Computed values

an N vacancy with added OH near the interface of Si3N4 on the polar faces of GaN (1.2 Å into the amorphous Si3N4 from interface 1, the Ga face, (0001), of GaN against Si3N4) was studied in DFT-HSE06 (remark: one site in one model; the passivant doesn't stay bonded at the defect), where its total spin magnetic moment (q = +2) equals 0.00 μ_B.
a NH2-treated Ga dangling bond (N3 back-bonded) near the SiO2/Al0.25Ga0.75N interface on the polar faces (in Al0.25Ga0.75N, 0.6 Å from the metal-polar Al0.25Ga0.75N(0001)/SiO2 interface (no. 1)) was studied in DFT-HSE06 (remark: one site in one model; its depth differs with its charge), where its total spin magnetic moment (q = +1) equals 1 μ_B and its Hirshfeld spin moment of the N atom carrying the most spin, charge state +1 equals 0.71 μ_B.
Within DFT-HSE06, a near-interface C dangling bond (three C–Si back bonds) in polar-face 4H-SiC/SiO2 after S addition (1.0 Å into the 4H-SiC from its (000-1) carbon-face interface with SiO2 (interface 2)) (remark: one site in one model) is found to have a total spin magnetic moment (q = -1) of 0.00 μ_B, a d(S–C), shortest bond of the S atom, q = -1 of 1.820 Å and a q_IAO(S), charge state -1 of -0.28 e.
Within HSE06-D3(BJ) on r2SCAN+rVV10 geometries, a single C atom interacting with a perfect free-standing monolayer of 1H-MoS2 (in its as-landed position) is found to have a total magnetization of 2 μ_B and a theoretical band gap at Γ for a periodic sheet of 81 atoms of 1.60 eV.
Within DFT-HSE06, a near-interface Ge vacancy in SiO2/Si0.75Ge0.25(001) (Si0.75Ge0.25 pseudomorphic to Si) (6.1 Å into Si0.75Ge0.25 from interface 2, local environment 1 Ge + 3 Si) (remark: one site in one model) is found to have a total spin magnetic moment (q = -1) of 1 μ_B, a shortest distance between neighboring atoms across the vacancy, Si-Ge, charge state -1 of 3.08 Å and a Hirshfeld spin moment of the Si atom carrying the most spin, charge state -1 of 0.28 μ_B.
carbon in place of oxygen plus added hydrogen close to where amorphous Al2O3 meets the (001) surface of bixbyite-phase In2O3 (depth into In2O3 (bixbyite) from interface 1: 6.2 Å) was studied in DFT-HSE06 (remark: one site in one model), where its total spin magnetic moment (q = +1) equals 0.00 μ_B.
Within HSE06+D3(BJ), near-interface V_O, amorphous Al2O3 on 1L MoS2 (d = 2.8 Å from interface 2 into a-Al2O3, local coordination 3 × Al) (remark: one site in one model) is found to have a total spin magnetic moment (q = +2) of 0.00 μ_B and a shortest Al···Al separation across the vacancy, charge state +2 of 3.20 Å.
Within DFT-HSE06, the H interstitial near the interfaces of a HfO2/SiO2/Si(001) gate stack (a-SiO2, 0.5 Å from interface 4 (bottom Si(001) face against SiO2), 1 O neighbours for q = +1, 1 Si neighbours for q = -1) (remark: one site in one model; its rebonding leaves an atom further out short of a bond) is found to have a total spin magnetic moment (q = 0) of 1 μ_B, a d(H–Si), shortest bond of the H atom, q = 0 of 1.510 Å, a q_IAO(H), charge state 0 of -0.10 e and a Hirshfeld spin moment of the Si atom carrying the most spin, charge state 0 of 0.41 μ_B.
an N dangling bond (backed by three Ga) with added F near the interface of Al2SiO5 on GaN(0001) (1.2 Å into the GaN from interface 2, the N face, (000-1), of GaN against Al2SiO5) was studied in DFT-HSE06 (remark: one site in one model; the passivant doesn't stay bonded at the defect; the defect moves or rebonds away from this site; its depth differs with its charge), where its total spin magnetic moment (q = -1) equals 1 μ_B, its d(F–Al), shortest bond of the F atom, q = -1 equals 1.749 Å, its q_IAO(F), charge state -1 equals -0.57 e and its Hirshfeld spin moment of the N atom carrying the most spin, charge state -1 equals 0.76 μ_B.
a dangling bond on twofold Si-coordinated N with F added near the Si2N2O/Si(001) interface (a-Si2N2O side of interface 1, d = 4.6 Å) was studied in DFT-HSE06 (remark: one site in one model), where its total spin magnetic moment (q = 0) equals 0.00 μ_B, its d(F–N), shortest bond of the F atom, q = 0 equals 1.441 Å and its q_IAO(F), charge state 0 equals -0.25 e.
Within DFT-HSE06, an interfacial N dangling bond backed by three Ga, with Cl added, in Si3N4 on the polar faces of Al0.25Ga0.75N (N-face Al0.25Ga0.75N(000-1)/Si3N4, interface no. 2, 1.0 Å on the Al0.25Ga0.75N side) (remark: one site in one model; the passivant doesn't stay bonded at the defect; the defect moves or rebonds away from this site) is found to have a total spin magnetic moment (q = -2) of 0.00 μ_B, a d(Cl–Si), shortest bond of the Cl atom, q = -2 of 2.173 Å and a q_IAO(Cl), charge state -2 of -0.30 e.
Within HSE06+D3(BJ), an S vacancy decorated with 2 F atoms in the interfacial region of amorphous HfO2 on monolayer WS2 (1.5 Å inside the WS2 monolayer, measured from interface 1) (remark: one site in one model) is found to have a total spin magnetic moment (q = 0) of 0.00 μ_B.